Calculated properties

baddeleyite (zirconia), complex of Ta substituting for Zr and Si substituting for Zr (TaZr–SiZr), charge 0, spin 1/2, about C1 symmetry, nucleus: Zr with 7 O at 2.04 to 2.28 Å, 3.47 Å from the atom with the most spin by HSE06 (remark: hardly checked against measurements for such a metal; this charge is never the stable one; the isotropic part lacks core polarization) -> anisotropic component (A∥ − A$_{iso}$)/2 of the ⁹¹Zr hyperfine tensor -1.27 MHz
HZO (space group Pc), complex of Y substituting for Hf and Al substituting for Zr (YHf–AlZr), polar orthorhombic phase, Hf and Zr in alternate (001) planes, charge -1, spin 1/2, about C1 symmetry, nucleus: Zr with 7 O at 2.03 to 2.31 Å, 4.67 Å from the atom with the most spin by r²SCAN on HSE06 geometries (remark: this charge is never the stable one; the isotropic part lacks core polarization; in a test radical the isotropic part was over 25% off the all-electron value) -> anisotropic component (A∥ − A$_{iso}$)/2 of the ⁹¹Zr hyperfine tensor -0.96 MHz